At the RPBE level, off-center Co on the Sc site in ScAl3 (Pm-3m) (remark: it's magnetic in only some functionals) shows a local magnetic moment of the Co defect atom along the cell's of 0.00 μB.

At the DFT (PBEsol) level, Co_Ta in Ta (Im-3m) (remark: it's magnetic in only some functionals) shows a local magnetic moment of the Co defect atom along the cell's of 0.00 μB.